DFT results

r2SCAN predicts that a neutral Ti-on-Cu antisite in TiRhCuSn in F-43m (32-atom cell) (remark: doubtful: the moment doesn't fit the electron count, so bands are partly filled on this k-mesh) has a computed HOMO-LUMO energy gap ΔE_HL of 0.000 eV.
OFR2 gives a Cr dopant on a Cu site (CrCu) in delafossite CuGaO₂ in R3̄m (25% Cr) a computed HOMO-LUMO energy gap ΔE_HL of 0.000 eV.
PBEsol predicts that Bi substituting for Te (site 1 of 2) in Cd3Hg3S4Te2 in P3m1 (1 in 6) has a computed HOMO-LUMO energy gap ΔE_HL of 0.000 eV.
HSE06 predicts that a Mn dopant on a Cr site (MnCr) in rhombohedral Na₃CrH₆ in R3̄ (1 in 7) has a computed HOMO-LUMO energy gap ΔE_HL of 2.683 eV, a total spin moment per cell of 20 μ_B and a max. atomic spin moment m_s of 2.347 μ_B.
HSE06 gives a neutral Zn vacancy in BaCaZnSb2 in Cmc21 (30-atom cell) a computed HOMO-LUMO energy gap ΔE_HL of 0.000 eV.
HSE06 gives a Si dopant on a Sb site (SiSb) in triclinic La₃SbO₃ in P1̄ (1 in 4) a computed HOMO-LUMO energy gap ΔE_HL of 0.000 eV.
TASK gives a neutral O vacancy (site 1 of 4) in RbAuS2O8 in P-1 (36-atom cell) a computed HOMO-LUMO energy gap ΔE_HL of 2.452 eV.
HISS gives Hf2MoO6 in P-1 a computed HOMO-LUMO energy gap ΔE_HL of 3.002 eV and a max. atomic spin moment m_s of 1.307 μ_B.
PBEsol gives a neutral vacant Ge site (VGe) (site 2 of 3) in monoclinic Sn₄Ge₃Si₅ in Pm (24-atom cell) a computed HOMO-LUMO energy gap ΔE_HL of 0.000 eV.
SCAN gives neutral antisite Ge on the Si sublattice (GeSi) (site 3 of 6) in monoclinic Si₈CGe₇ in Cm (32-atom cell) a computed HOMO-LUMO energy gap ΔE_HL of 0.000 eV.
LDA predicts that a Se dopant on a S site (SeS) in a sheet of CoTeS (1 in 12) has a computed HOMO-LUMO energy gap ΔE_HL of 0.000 eV.
HSE06 gives Ge substituting for Si in HfPtSi in Pnma (1 in 8) a computed HOMO-LUMO energy gap ΔE_HL of 0.000 eV.
HSEsol predicts that trigonal In₅GaP₄Sb₂ in P3m1 has a computed HOMO-LUMO energy gap ΔE_HL of 0.000 eV.
DD-RSH-CAM predicts that a neutral Mg-on-Sn antisite in MgGa2SnN4 in Pm (32-atom cell) (remark: doubtful: the k-mesh, or the interpolation on it, may be too coarse) has a computed HOMO-LUMO energy gap ΔE_HL of 0.413 eV.
HSE06 predicts that CaV2O5 in P21/m has a computed HOMO-LUMO energy gap ΔE_HL of 3.330 eV and a max. atomic spin moment m_s of 1.002 μ_B.
SOGGA gives a neutral vacant F site (VF) in tetragonal RbClF in I4/mmm (30-atom cell) a computed HOMO-LUMO energy gap ΔE_HL of 0.869 eV.
PBEsol gives a neutral Sb vacancy in a sheet of SbSe2 (48-atom cell) a computed HOMO-LUMO energy gap ΔE_HL of 0.000 eV.
HSE06 gives a Ge dopant on an Al site (GeAl) (next to 3 P and 1 Sb) in trigonal Ga₂Al₂P₃Sb in P3m1 (25% Ge) a computed HOMO-LUMO energy gap ΔE_HL of 0.000 eV.
HSE06 predicts that a neutral vacant P site (VP) (site 1 of 4) in triclinic ordered NbAs₀.₁₂₅P₀.₈₇₅ in P1 (32-atom cell) has a computed HOMO-LUMO energy gap ΔE_HL of 0.000 eV.
LDA predicts that a W dopant on a Cd site (WCd) in B1 CdS (1 in 16) (remark: doubtful: the moment doesn't fit the electron count, so bands are partly filled on this k-mesh) has a computed HOMO-LUMO energy gap ΔE_HL of 0.000 eV.
HSE06 predicts that Sr substituting for La in a sheet of LaTlI (1 in 8) has a computed HOMO-LUMO energy gap ΔE_HL of 0.000 eV.
HSE06 predicts that Pt substituting for Ga in wurtzite GaAs in P63mc (2.78% Pt) has a computed HOMO-LUMO energy gap ΔE_HL of 0.000 eV.
PBEsol predicts that a P dopant on a N site (PN) (next to 2 Fe) in orthorhombic Ac₂FeN₃ in Immm (1 in 18) (remark: doubtful: the moment doesn't fit the electron count, so bands are partly filled on this k-mesh) has a computed HOMO-LUMO energy gap ΔE_HL of 0.000 eV.
PBEsol gives an Al dopant on a Zn site (AlZn) in tetragonal ordered Cd₀.₅Zn₀.₅O in I4̄2d (1 in 8) a computed HOMO-LUMO energy gap ΔE_HL of 0.000 eV.